Calculated properties

According to r2SCAN, tetragonal TaMo2B2 (space group #127) has a colour CIELAB (L*) of 77, a colour CIELAB (a*) of -1, a colour CIELAB (b*) of 0.00 and a colour CIELAB (C*) of 1.
At the r2SCAN level, tetragonal Ba2Mg4SnGe3 (space group #115) shows a colour CIELAB (L*) of 72, a colour CIELAB (a*) of -2, a colour CIELAB (b*) of -9 and a colour CIELAB (C*) of 9.
At the r2SCAN level, tetragonal Ca2Rh5GaGe2 (space group #127) shows a colour CIELAB (L*) of 78, a colour CIELAB (a*) of 0.00, a colour CIELAB (b*) of 10 and a colour CIELAB (C*) of 10.
According to r2SCAN, orthorhombic MoRu6Al5 (space group #65) has a colour CIELAB (L*) of 76, a colour CIELAB (a*) of -1, a colour CIELAB (b*) of -4 and a colour CIELAB (C*) of 4.
According to r2SCAN, CaMgAu2Ga (space group I-4m2) has a colour CIELAB (L*) of 90, a colour CIELAB (a*) of -1, a colour CIELAB (b*) of 17 and a colour CIELAB (C*) of 17.
At the r2SCAN+rVV10 level, monoclinic Ba2Au2P (space group #12) shows a colour CIELAB (L*) of 68, a colour CIELAB (a*) of 2, a colour CIELAB (b*) of 0.00 and a colour CIELAB (C*) of 2.
According to r2SCAN, trigonal Ba3YIn2O6 (space group #164) has a colour CIELAB (L*) of 46, a colour CIELAB (a*) of 1, a colour CIELAB (b*) of -14 and a colour CIELAB (C*) of 14.
According to r2SCAN, cubic BaMg3Rh (space group #221) has a colour CIELAB (L*) of 72, a colour CIELAB (a*) of -3, a colour CIELAB (b*) of 0.00 and a colour CIELAB (C*) of 3.
According to r2SCAN, tetragonal La2Zn4AlSi3 (space group #115) has a colour CIELAB (L*) of 79, a colour CIELAB (a*) of 0.00, a colour CIELAB (b*) of 0.00 and a colour CIELAB (C*) of 0.00.
At the r2SCAN level, Zr10Sn3Bi3 (space group P-62m) shows a colour CIELAB (L*) of 76, a colour CIELAB (a*) of -3, a colour CIELAB (b*) of 5 and a colour CIELAB (C*) of 6.
At the r2SCAN level, tetragonal Nb14MoRh (space group #123) shows a colour CIELAB (L*) of 83, a colour CIELAB (a*) of 1, a colour CIELAB (b*) of 3 and a colour CIELAB (C*) of 3.
At the r2SCAN level, Er2Zn17 (space group R-3m) shows a colour CIELAB (L*) of 82, a colour CIELAB (a*) of 1, a colour CIELAB (b*) of -6 and a colour CIELAB (C*) of 6.
At the r2SCAN level, TiHg (space group P4/mmm) shows a colour CIELAB (L*) of 76, a colour CIELAB (a*) of -2, a colour CIELAB (b*) of 5 and a colour CIELAB (C*) of 5.
At the r2SCAN level, tetragonal NbFe2Pt3 (space group #123) shows a colour CIELAB (L*) of 83, a colour CIELAB (a*) of 1, a colour CIELAB (b*) of 4 and a colour CIELAB (C*) of 4.
At the r2SCAN level, cubic ErPt2 (space group #227) shows a colour CIELAB (L*) of 82, a colour CIELAB (a*) of -6, a colour CIELAB (b*) of -5 and a colour CIELAB (C*) of 8.
At the r2SCAN level, tetragonal La2Ni2Pd (space group #127) shows a colour CIELAB (L*) of 80, a colour CIELAB (a*) of -1, a colour CIELAB (b*) of 2 and a colour CIELAB (C*) of 2.
At the r2SCAN level, tetragonal Y5PdAl4 (space group #123) shows a colour CIELAB (L*) of 81, a colour CIELAB (a*) of 0.00, a colour CIELAB (b*) of 2 and a colour CIELAB (C*) of 2.
At the r2SCAN+rVV10 level, MgCuSn2As4 (space group I-4) shows a colour CIELAB (L*) of 64, a colour CIELAB (a*) of 1, a colour CIELAB (b*) of 0.00 and a colour CIELAB (C*) of 1.
According to r2SCAN, monoclinic Ca4Ga2Si5 (space group #10) has a colour CIELAB (L*) of 75, a colour CIELAB (a*) of -5, a colour CIELAB (b*) of -1 and a colour CIELAB (C*) of 5.
At the r2SCAN level, Mg2Pt3Zn2 (space group C2/m) shows a colour CIELAB (L*) of 84, a colour CIELAB (a*) of 2, a colour CIELAB (b*) of 5 and a colour CIELAB (C*) of 5.
According to r2SCAN, cubic ScCrNi4 (space group #216) has a colour CIELAB (L*) of 82, a colour CIELAB (a*) of -2, a colour CIELAB (b*) of 7 and a colour CIELAB (C*) of 7.
At the r2SCAN level, monoclinic ZrTiSi2 (space group #11) shows a colour CIELAB (L*) of 75, a colour CIELAB (a*) of 2, a colour CIELAB (b*) of 3 and a colour CIELAB (C*) of 3.
At the r2SCAN level, Ca3Zn2Al7 (space group R-3m) shows a colour CIELAB (L*) of 84, a colour CIELAB (a*) of -1, a colour CIELAB (b*) of 1 and a colour CIELAB (C*) of 1.
At the r2SCAN level, tetragonal In15Sn4Bi (space group #123) shows a colour CIELAB (L*) of 94, a colour CIELAB (a*) of 0.00, a colour CIELAB (b*) of 0.00 and a colour CIELAB (C*) of 1.